First-principles data

When Y at an interstitial site in Si (total spin moment of 2 μB in the +1 charge state and 3 μB in the 0 charge state) is calculated with HISS (remark: the spin is unsure; such barriers missed their lab check, and real ones can be far lower), the Marcus activation energy for electron capture by the defect in charge state +1 is 0.12 eV. We ran r2SCAN on Sb on Si's site next to interstitial H in zinc-blende SiGe [F-43m] (an ordered alloy, net spin 0 μB at charge +2 and 1 μB at charge +1, in a metastable form at charge +1) (remark: one charge is never the lowest (negative U); the pair isn't bound at some charges; such barriers missed their lab check, and real ones can be far lower) and found that its Marcus activation energy for electron capture by the defect in charge state +2 is 0.74 eV, its classical hole-capture energy barrier from the crossing of the configuration-coordinate curves, initial charge +1 is 0.23 eV and its hole capture barrier from Marcus theory (initial charge state +1) is 0.25 eV. When a Zr vacancy defect in monoclinic O$_2$Zr [P2$_1$/c, No. 14] (overall spin moment 0 μB when the defect charge is -2, 1 μB when it is -3, metastable arrangement when it is -2) is calculated with HISS (remark: one charge is never the lowest (negative U); a lower electronic state was found; one vibration describes it poorly; the host also self-traps holes; from an extrapolated curve; such barriers missed their lab check, and real ones can be far lower), the hole capture barrier from Marcus theory (initial charge state -3) is 0.17 eV. When B on Ga's site next to a vacancy of Ga in wurtzite GaN [P63mc] (net spin 1 μB at charge +2 and 0 μB at charge +1, in a metastable form at charge +1) is calculated with HSE06 (remark: the same atoms are lower as another defect; the spin is unsure; may be a broken-symmetry spin state; the carrier changes its orbital on the way; such barriers missed their lab check, and real ones can be far lower), the Marcus activation energy for electron capture by the defect in charge state +2 is 1.61 eV, the classical hole-capture energy barrier from the crossing of the configuration-coordinate curves, initial charge +1 is 0.00 eV and the hole capture barrier from Marcus theory (initial charge state +1) is 0.00 eV. We ran DD-r2SCAN on Ir on a lattice site in Ge (total spin moment of 1 μB in the 0 charge state and 0 μB in the -1 charge state) (remark: the spin is unsure; the carrier changes its orbital on the way; such barriers missed their lab check, and real ones can be far lower) and found that its Marcus activation energy for electron capture by the defect in charge state 0 is 0.00 eV and its hole capture barrier from Marcus theory (initial charge state -1) is 0.22 eV. When O-site As in β-Ga$_2$O$_3$ (3-coordinate O site, mean O–Ga bond length 1.91 Å, spin-only moments 1 μB (charge 0) and 0 μB (charge -1)) is calculated with r2SCAN (remark: one charge is never the lowest (negative U); the host also self-traps holes; such barriers missed their lab check, and real ones can be far lower), the hole capture barrier from Marcus theory (initial charge state -1) is 0.32 eV. We ran HISS on a silicon divacancy in 4H-CSi (kk configuration on Si sites, total magnetic moment 2 μ_B for q = 0 and 3 μ_B for q = -1) (remark: the same atoms are lower as another defect; the spin is unsure; may be a broken-symmetry spin state; such barriers missed their lab check, and real ones can be far lower) and found that its hole capture barrier from Marcus theory (initial charge state -1) is 1.23 eV. We ran DD-r2SCAN on interstitial N in monoclinic HfO2 [P21/c] (net spin 0 μB at charge -1 and 1 μB at charge -2) (remark: a lower electronic state was found; one charge is never the lowest (negative U); one vibration describes it poorly; the host also self-traps holes; from an extrapolated curve; such barriers missed their lab check, and real ones can be far lower) and found that its hole capture barrier from Marcus theory (initial charge state -2) is 0.18 eV.